{"formula": "In3As2Sb", "sg": "Immm", "case": "+3% biaxial strain in the (001) plane, other dimensions held", "xc": "HSE06", "calculated energy band gap [eV]": 0.00}
{"formula": "CoNbHfSi2", "sg": "C2/m", "case": "biaxially strained by -1.5% in the (010) plane", "xc": "HSE06", "average volume per atom [Å3/atom]": 14.4}
{"formula": "GeSn6C", "sg": "R3m", "xc": "MS-PBEl", "remark": "doubtful: it includes the strain energy of another functional's geometry", "ΔH_f [eV/atom]": 0.59}
{"formula": "Cr3Co", "sg": "Pm-3n", "xc": "OFR2", "remark": "doubtful", "ΔH_f [eV/atom]": 0.08}